Calculated properties

RPBE//rev-vdW-DF2 gives the reaction Hf(MeCp)(NH3)* → Hf(MeCp)* + NH3* on Hf/N-terminated HfN(100) (remark: this method puts whole depositions too far uphill) a reaction energy with each species adsorbed separately of -0.59 eV.
HSE06-D3(BJ)//r²SCAN+rVV10 gives the etch step (*N)2Si(OH)2 + H2O(g) + H2O(g) → (*N)Si(OH)3 + *NH + H2O(g) (H2O breaking the Si-N back bond, with a second H2O as the proton's relay; once the site has reacted with 1 H2O) on amorphous Si3N4 with 4.3 NH2 and 4.3 NH per nm² (at the Si that starts bonded to O at 1.63, O at 1.66, N at 1.75 and N at 1.79 Å, whose 1.75 Å bond breaks, 1.16 nm² cell) (remark: not checked against measurements; its edge-sharing tetrahedra may be unusually reactive; one patch of a glass that a learned potential made; one site of one small amorphous model; the surface is metastable, as it has a lower form) an overall reaction energy (isolated reactants to isolated products) of 0.45 eV and a reaction energy from separated reactants to adsorbed products of 0.11 eV.
r²SCAN+rVV10//rev-vdW-DF2 predicts that CH₃OH* dissociation to CH₃O* + H* on CH₂CHCH₂/Ru(0001) with 2.9 CH₂CHCH₂ species/nm² (lateral cell area: 1.02 nm²) (remark: not checked against measurements) has a reaction energy with each species adsorbed separately of -0.95 eV.
rev-vdW-DF2 on r²SCAN+rVV10 geometries gives the reaction Sn-O + H2O → Sn-OH + H-O of one molecule with one Sn-O bond in ZnSnO₃ with an amorphous structure (average of 2 typical bonds) (remark: the same calculation in r2SCAN+rVV10 missed its lab check on reaction energies; a learned potential made the glass; the search is unsure in glasses with a metal; many such bonds gave no path; at some sites the attacked bond doesn't fully break) an energy of the product minus that of the free molecule plus the empty glass of 1.09 eV.
optB88-vdW//rev-vdW-DF2 gives the reaction Si(CH3)3(OCH(CH2N(CH3)2)(CH3))* → dmap* + Si(CH3)3* on Ni(111) (dmap: 1-dimethylamino-2-propoxide) (remark: not checked against measurements) a reaction energy with each species adsorbed separately of -0.01 eV.
optB88-vdW//rev-vdW-DF2 predicts that the reaction Cu(cyclo[CH2CH2CHCHCH2CHCHCH])* → Cu* + cyclo[CH2CH2CHCHCH2CHCHCH]* on Al/Cu-terminated θ-CuAl2(101) (remark: this method puts whole depositions too far uphill) has a reaction energy with each species adsorbed separately of 0.01 eV.
optB88-vdW//rev-vdW-DF2 gives the surface reaction CH₃OH(ads) → CH₃O(ads) + H(ads) on Rh(111) precovered with 1.9 ethylcyclopentadienyl groups per nm² (lateral cell area: 1.57 nm²) (remark: not checked against measurements) a reaction energy with each species adsorbed separately of 0.00 eV.
r²SCAN+rVV10 gives the etch step (*Ge)GeHF2 → *GeF + GeHF(g) (GeHF leaving) on (111)-oriented germanium in which every top surface atom carries one H atom (1.25 nm² slab model) (remark: this method missed its lab check on desorption) a reaction energy ΔE with the products at infinite separation of 2.01 eV.
optB88-vdW//rev-vdW-DF2 gives the reaction cyclo[CH(O)CHCHCHCH]* + O* → cyclo[CCHCH(O)CHCH]* + OH* on Ir(100) (remark: not checked against measurements) a reaction energy with each species adsorbed separately of 0.36 eV.
RPBE//r²SCAN+rVV10 predicts that the ligand transfer O* + SF4 → O-SF3* + F*, which hands F to a top Al atom (originally bonded to 3 O) on clean surface of amorphous Al₂O₃ (A = 1.11 nm² per surface cell) (remark: not checked against measurements; one patch of a glass that a learned potential made) has a reaction energy ΔEr from the isolated reactants to the product of -1.50 eV.
optB88-vdW//rev-vdW-DF2 predicts that the elementary step CH₃CH(CH₃)OH* + * → CH₃C(CH₃)OH* + H* on Pt(111) (remark: not checked against measurements) has a reaction energy with each species adsorbed separately of -0.16 eV.
rev-vdW-DF2//r²SCAN+rVV10 gives the reaction Ge2H5* + H* → GeH2* + GeH4(g) (elimination from an adsorbed fragment; the group's GeH3 leaves with the other site's H, and its Ge atom bonds to that site) at the two atoms of one dimer (Si-Ge2H5 and Si-H) on otherwise saturated H/Si(001)-(2×1) surface (lateral cell size 2.36 nm²) (remark: not checked against measurements; other bonds change too) a reaction energy ΔE with the products at infinite separation of 1.48 eV, an E_adsorbed products − E_reactants, before desorption of 1.24 eV and a ΔE for desorption of the volatile product of 0.24 eV.
RPBE//rev-vdW-DF2 gives the reaction Ni(Me-amd)* → Ni* + Me-amd* on Si-terminated NiSi2(111) precovered with 5.2 Cl per nm² (1.15 nm² cell, Me-amd: N,N'-dimethylacetamidinate) (remark: this method puts whole depositions too far uphill) a reaction energy with each species adsorbed separately of -0.05 eV.
optB88-vdW//rev-vdW-DF2 predicts that the elementary reaction SiH₃CH₃* → SiH₂CH₃* + H* on the Si-terminated (111) surface of C54-phase TiSi₂ at a preadsorbed I coverage of 5.9 nm⁻² (lateral cell area: 1.36 nm²) (remark: not checked against measurements; the surface itself rearranges; the layer has a lower arrangement that the search missed) has a reaction energy with each species adsorbed separately of 0.06 eV.
rev-vdW-DF2 gives the N(CH₃)₂–H bond-breaking step HN(CH₃)₂* → N(CH₃)₂* + H* on Al-terminated D023-ZrAl₃(110) (remark: not checked against measurements) a reaction energy with each species adsorbed separately of -0.67 eV.
rev-vdW-DF2 predicts that splitting of Ti(CH₃)Cl* into TiCl* + CH₃* on the mixed silicon/titanium-terminated Ti₅Si₃(0001) surface (remark: this method puts whole depositions too far uphill; the program warned about an electronic state) has a reaction energy with each species adsorbed separately of -0.59 eV.
rev-vdW-DF2 gives the detachment of the N,N'-dimethylacetamidinate ligand from Al(Me-amd)Cl* to form AlCl* + Me-amd* on RuAl(110) with a mixed Al–Ru top layer (Me-amd: N,N'-dimethylacetamidinate) (remark: this method puts whole depositions too far uphill) a reaction energy with each species adsorbed separately of 0.02 eV.
PBE0-D3(BJ) on r²SCAN+rVV10 geometries gives the reaction Si-C + CH3OH → Si-OCH3 + H-C of one molecule with one Si-C bond in silicon oxycarbide (amorphous, 9 at% C, 0 at% H, model formula Si₄₂C₁₀O₆₄) (minimum over the sampled bonds of this type) (remark: the same calculation in r2SCAN+rVV10 missed its lab check on reaction energies; the glass is a bond-switching model) an energy of the product minus that of the free molecule plus the empty glass of -2.67 eV.
optB88-vdW//rev-vdW-DF2 gives the cleavage of adsorbed SiH₃Cl to adsorbed SiH₃ plus adsorbed Cl on Ru/Si-terminated CsCl-type RuSi(110) precovered to 3.1 PF₃ per nm² (lateral cell area: 0.97 nm²) (remark: not checked against measurements; it may split as it lands) a reaction energy with each species adsorbed separately of 0.14 eV.
r²SCAN+rVV10//rev-vdW-DF2 predicts that the CH₂C(CH₂)NC(CH₂)N* → CH₂C(CH₂)N* + CH₂CN* step on the Ni/Si-terminated NiSi(010) slab (bulk axes ordered b < a < c) (remark: not checked against measurements; the surface itself rearranges) has a reaction energy with each species adsorbed separately of -0.49 eV.
rev-vdW-DF2 on r²SCAN+rVV10 geometries predicts that the reaction Hf-O + HCl → Hf-Cl + H-O of one molecule with one Hf-O bond in HfAl₂O₅ with an amorphous structure (attack at Hf in 7-fold O coordination, breaking a typical 2.27 Å bond to O, which has 3 Al and 1 Hf nearest neighbors and bond angles of 79°, 100° and 125° with that bond) (remark: the same calculation in r2SCAN+rVV10 missed its lab check on reaction energies; a learned potential made the glass; other bonds change too; the search is unsure in glasses with a metal; the molecule falls apart with no barrier) has an energy of the product minus that of the free molecule plus the empty glass of 1.46 eV.
r²SCAN+rVV10//rev-vdW-DF2 gives the reaction CH2CHCH* → CHCHCH* + H* on Ni-terminated δ-Ni2Si(100) (axes b < a < c) precovered with 15.3 Si per nm² (1.05 nm² cell) (remark: not checked against measurements; the surface itself rearranges) a reaction energy with each species adsorbed separately of 0.36 eV.
r²SCAN on r²SCAN+rVV10 geometries gives the reaction Si-H + H2 → Si-H + H2 of one molecule with one Si-H bond in hydrogenated amorphous silicon carbonitride (SiCN:H) with 21% H (modelled as Si46N32C26H28) (lowest found in a search over such bonds) (remark: the same calculation in r2SCAN+rVV10 missed its lab check on reaction energies; the glass is a bond-switching model; this glass's gap and easiest reactions may be those of defects; an exchange, so it measures only a rearrangement of the glass) a reaction energy (relative to the gas-phase molecule and pristine glass, by-product in the gas phase, negative if exothermic) of 0.00 eV.
r²SCAN on r²SCAN+rVV10 geometries gives the reaction Si-O + CH3OH → Si-OCH3 + H-O of one molecule with one Si-O bond in amorphous SiOCN network in which 11% of the atoms are hydrogen (simulation cell Si₄₀O₄₀N₁₈C₁₀H₁₄) (a single typical 1.6 Å bond between the attacked Si (bound to 3 O, 1 C) and the leaving O (bound to 2 Si, bond angle 120°)) (remark: the same calculation in r2SCAN+rVV10 missed its lab check on reaction energies; the glass is a bond-switching model; other bonds change too; the attacked bond doesn't fully break) an energy of the product minus that of the free molecule plus the empty glass of 2.13 eV.
rev-vdW-DF2 gives NH decomposition (NH* → H* + N*) over Mo(321) already covered by 14.4 NH per nm² (lateral cell area: 1.11 nm²) (remark: not checked against measurements; the layer rearranges into a higher form than its reference, and a lower one may exist; the search may have missed a lower arrangement of the layer) a reaction energy with each species adsorbed separately of -0.51 eV.
RPBE//rev-vdW-DF2 predicts that the dissociation of adsorbed Al(CH₂CHCH₂)(C₂H₅) into adsorbed Al(C₂H₅) and CH₂CHCH₂ on the Al-terminated NiAl(100) surface (remark: this method puts whole depositions too far uphill) has a reaction energy with each species adsorbed separately of -0.92 eV.
RPBE//rev-vdW-DF2 gives MoOI₃_ads → MoI₃_ads + O_ads on silicon-terminated Mo₅Si₃(110) (remark: this method puts whole depositions too far uphill) a reaction energy with each species adsorbed separately of -1.26 eV.
r²SCAN on r²SCAN+rVV10 geometries predicts that the reaction Si-O + H2 → Si-H + H-O of one molecule with one Si-O bond in Zn₂SiO₄ with an amorphous structure (attack on the Si of one SiO4 unit, at a 1.65 Å bond selected for a low-lying product, leaving O shared by 1 Si and 2 Zn at 91° and 111° to that bond) (remark: the same calculation in r2SCAN+rVV10 missed its lab check on reaction energies; a learned potential made the glass; other bonds change too; the search is unsure in glasses with a metal; reducing the cations instead may be far more favourable) has an energy of the product minus that of the free molecule plus the empty glass of 0.34 eV.
r²SCAN+rVV10//rev-vdW-DF2 gives the elementary step Mo(NH₃)(PF₃)₅* → Mo(NH₃)(PF₃)₄* + PF₃* on the Mo/N termination of β-Mo₂N(001) (remark: this method puts whole depositions too far uphill) a reaction energy with each species adsorbed separately of -2.08 eV.
rev-vdW-DF2 on r²SCAN+rVV10 geometries gives the reaction Zn-O + HCl → Zn-Cl + H-O of one molecule with one Zn-O bond in InGaZnO₄ with an amorphous structure (at one 1.97 Å bond picked for a low product, with the attacked Zn bonded to 4 O, and the leaving O to 2 Zn and 2 In at angles of 84°, 113° and 166° to the bond) (remark: the same calculation in r2SCAN+rVV10 missed its lab check on reaction energies; a learned potential made the glass; other bonds change too; the search is unsure in glasses with a metal; the molecule falls apart with no barrier; the attacked bond doesn't fully break) an energy of the product minus that of the free molecule plus the empty glass of -0.83 eV.
RPBE//r²SCAN+rVV10 predicts that the reaction CH3* + H* → CH4(g) (recombinative desorption) at an adatom and the nearest rest atom (N-CH3 and In-H) on (2×2) N-adatom reconstruction of InN(0001) (otherwise H-covered) (lateral cell area of 1.30 nm²) (remark: not checked against measurements) has an energy change of reaction up to the adsorbed products of 1.05 eV.
r²SCAN+rVV10//rev-vdW-DF2 predicts that the reaction CH3CCHC(CH3)O* → CH3CCHCCH3* + O* on Co/Si-terminated CoSi2(110) (remark: not checked against measurements) has a reaction energy with each species adsorbed separately of -1.70 eV.